Calculated properties

Cmcm HfSi2(010) on P63mc AlN(10-10), fit 2 was studied in r²SCAN+rVV10 with HSE06 band edges (remark: this method failed a lab check: a barrier's change between two metals on one substrate), where its Schottky barrier Φ_n equals 2.43 eV and its Schottky barrier Φ_p equals 3.21 eV.
an AuZn(110)/IrAs3(110) Schottky contact was studied in r²SCAN+rVV10 with HSE06 band edges (remark: this method failed a lab check: a barrier's change between two metals on one substrate), where its Schottky barrier Φ_n equals 1.06 eV and its Schottky barrier Φ_p equals -0.335 eV.
Experimentally, Rh on InP has a Schottky barrier for holes of 0.31 eV ((100) face, p-type, in air). a Rh(100)/InP(100) Schottky contact was studied in r²SCAN+rVV10 with HSE06 band edges (remark: this method failed a lab check: a barrier's change between two metals on one substrate), where its Schottky barrier Φ_n equals 0.322 eV and its Schottky barrier Φ_p equals 1.06 eV.
Within r²SCAN+rVV10 with HSE06 band edges, a Ru(0001)/Hf2N2S(0001) Schottky contact (remark: this method failed a lab check: a barrier's change between two metals on one substrate) is found to have a Schottky barrier Φ_n of 0.0353 eV and a Schottky barrier Φ_p of 1.71 eV.
K on CdZnTe2(110) was studied in r²SCAN with HSE06 band edges (remark: this method failed a lab check: a barrier's change between two contacts on one III–V crystal; this method failed a lab check: a barrier's change between two nitrides or other such compounds on Si or Ge), where its Schottky barrier Φ_n equals 0.0587 eV and its Schottky barrier Φ_p equals 1.42 eV.
Fm-3m Au(100) on P212121 KAs(001) was studied in r²SCAN+rVV10 with HSE06 band edges (remark: this method failed a lab check: a barrier's change between two metals on one substrate), where its Schottky barrier Φ_n equals 0.403 eV and its Schottky barrier Φ_p equals 0.943 eV.
a PrHg(100)/PbZrO3(001) Schottky contact was studied in r²SCAN+rVV10 with HSE06 band edges (remark: this method failed a lab check: a barrier's change between two metals on one substrate; 4f levels left out), where its Schottky barrier Φ_n equals 0.381 eV and its Schottky barrier Φ_p equals 3.15 eV.
Within r²SCAN+rVV10 with HSE06 band edges, a CrB4(001)/Ag2ZnSiO4(010) Schottky contact (remark: this method failed a lab check: a barrier's change between two metals on one substrate) is found to have a Schottky barrier Φ_n of 0.380 eV and a Schottky barrier Φ_p of 1.80 eV.
a Cu(111)/ScVO4(101) Schottky contact was studied in r²SCAN+rVV10 with HSE06 band edges (remark: this method failed a lab check: a barrier's change between two metals on one substrate), where its Schottky barrier Φ_n equals 0.530 eV and its Schottky barrier Φ_p equals 3.61 eV.
Within r²SCAN+rVV10 with HSE06 band edges, a Mg(0001)/IrAs3(100) Schottky contact (remark: this method failed a lab check: a barrier's change between two metals on one substrate) is found to have a Schottky barrier Φ_n of 1.04 eV and a Schottky barrier Φ_p of -0.307 eV.
a Mg(0001)/tetragonal PbTiO3(100) Schottky contact was studied in r²SCAN+rVV10 with HSE06 band edges (remark: this method failed a lab check: a barrier's change between two metals on one substrate), where its Schottky barrier Φ_n equals 0.178 eV and its Schottky barrier Φ_p equals 2.68 eV.
Within r²SCAN+rVV10 with HSE06 band edges, P63/mmc PtSb(10-10) on P42/mnm SnO2(100) (remark: this method failed a lab check: a barrier's change between two metals on one substrate) is found to have a Schottky barrier Φ_n of -0.323 eV and a Schottky barrier Φ_p of 3.18 eV.
HfSi2 on Ge(111) was studied in r²SCAN with HSE06 band edges, where its Schottky barrier Φ_n equals 0.544 eV and its Schottky barrier Φ_p equals 0.108 eV.
Within r²SCAN+rVV10 with HSE06 band edges, a CuAl2(101)/MoSe2(0001) Schottky contact (remark: this method failed a lab check: a barrier's change between two metals on one substrate) is found to have a Schottky barrier Φ_n of 0.531 eV and a Schottky barrier Φ_p of 0.870 eV.
a Nb2C(100)/K2PtS2(011) Schottky contact was studied in r²SCAN+rVV10 with HSE06 band edges (remark: this method failed a lab check: a barrier's change between two metals on one substrate), where its Schottky barrier Φ_n equals 0.573 eV and its Schottky barrier Φ_p equals 1.83 eV.
a Dy(0001)/SrMg2Sb2(0001) Schottky contact, lattice match 2 was studied in r²SCAN+rVV10 with HSE06 band edges (remark: this method failed a lab check: a barrier's change between two metals on one substrate; 4f levels left out), where its Schottky barrier Φ_n equals 0.00953 eV and its Schottky barrier Φ_p equals 1.29 eV.
Within r²SCAN+rVV10 with HSE06 band edges, I4/mcm Ni2B(101) on I-42d AgGaS2(110) (remark: this method failed a lab check: a barrier's change between two metals on one substrate) is found to have a Schottky barrier Φ_n of 0.833 eV and a Schottky barrier Φ_p of 1.44 eV.
Within r²SCAN+rVV10 with HSE06 band edges, Fm-3m TiN(100) on R-3m AgInO2(01-12) (remark: this method failed a lab check: a barrier's change between two metals on one substrate) is found to have a Schottky barrier Φ_n of -0.241 eV and a Schottky barrier Φ_p of 1.86 eV.
Within r²SCAN+rVV10 with HSE06 band edges, a Cu(111)/ZrSe3(001) Schottky contact (remark: this method failed a lab check: a barrier's change between two metals on one substrate) is found to have a Schottky barrier Φ_n of 0.117 eV and a Schottky barrier Φ_p of 0.830 eV.
the Sb2O3(100) (valentinite type)/Fe(110) interface was studied in r²SCAN+rVV10 with HSE06 band edges, where its Schottky barrier Φ_n equals 1.03 eV.
a Ta2C(0001)/Zr2N2S(0001) Schottky contact was studied in r²SCAN+rVV10 with HSE06 band edges (remark: this method failed a lab check: a barrier's change between two metals on one substrate), where its Schottky barrier Φ_n equals -0.259 eV and its Schottky barrier Φ_p equals 1.69 eV.
a SmRh(110)/trigonal GeO2(10-11) Schottky contact was studied in r²SCAN+rVV10 with HSE06 band edges (remark: this method failed a lab check: a barrier's change between two metals on one substrate; 4f levels left out), where its Schottky barrier Φ_n equals 0.317 eV and its Schottky barrier Φ_p equals 5.12 eV.
Within r²SCAN with hybrid band edges, a GaN channel with an a-Hf0.9Lu0.1O1.95 dielectric (remark: a learned potential made the glass; this method failed a lab check: barrier for electrons) is found to have a conduction band lineup (Hf0.9Lu0.1O1.95 measured from GaN) of 1.82 eV.
Within r²SCAN+rVV10 with HSE06 band edges, an IrSi(011)/hexagonal CdSe(10-10) Schottky contact (remark: this method failed a lab check: a barrier's change between two metals on one substrate) is found to have a Schottky barrier Φ_n of 0.386 eV and a Schottky barrier Φ_p of 1.07 eV.
Within r²SCAN+rVV10 with HSE06 band edges, Fm-3m LaS(100) on R-3m Ba3Nb2O8(01-12) (remark: this method failed a lab check: a barrier's change between two metals on one substrate) is found to have a Schottky barrier Φ_n of 0.625 eV and a Schottky barrier Φ_p of 5.56 eV.
HfSi2 on Si(001), with segregated As was studied in r²SCAN with HSE06 band edges (remark: this method failed a lab check: a barrier's change on adding atoms), where its Schottky barrier Φ_n equals 0.129 eV and its Schottky barrier Φ_p equals 0.990 eV.
Within r²SCAN+rVV10 with HSE06 band edges, a TiN(100)/Na2S(111) Schottky contact (remark: this method failed a lab check: a barrier's change between two metals on one substrate) is found to have a Schottky barrier Φ_n of 0.966 eV and a Schottky barrier Φ_p of 2.62 eV.
a Nb(111)/La2O2S(0001) Schottky contact was studied in r²SCAN+rVV10 with HSE06 band edges (remark: this method failed a lab check: a barrier's change between two metals on one substrate), where its Schottky barrier Φ_n equals 0.884 eV and its Schottky barrier Φ_p equals 3.20 eV.
Within r²SCAN+rVV10 with HSE06 band edges, an Ag(110)/Rb2O(110) Schottky contact, lattice match 3 (remark: this method failed a lab check: a barrier's change between two metals on one substrate) is found to have a Schottky barrier Φ_n of 1.46 eV and a Schottky barrier Φ_p of 1.28 eV.
Within r²SCAN+rVV10 with HSE06 band edges, a Ti3O(10-11)/CsBr(110) Schottky contact, lattice match 2 (remark: this method failed a lab check: a barrier's change between two metals on one substrate) is found to have a Schottky barrier Φ_n of 0.794 eV and a Schottky barrier Φ_p of 4.77 eV.
Within r²SCAN+rVV10 with HSE06 band edges, monolayer MoS2 on TaC(100) (remark: this method failed a lab check: a barrier's change between two contacts, against spectra) is found to have a Schottky barrier Φ_n of 0.215 eV and a Schottky barrier Φ_p of 1.86 eV.
Within r²SCAN with HSE06 band edges, a Re contact on InP(110) (remark: this method failed a lab check: a barrier's change between two contacts on one III–V crystal; this method failed a lab check: a barrier's change between two nitrides or other such compounds on Si or Ge) is found to have a Schottky barrier Φ_n of 0.214 eV and a Schottky barrier Φ_p of 1.12 eV.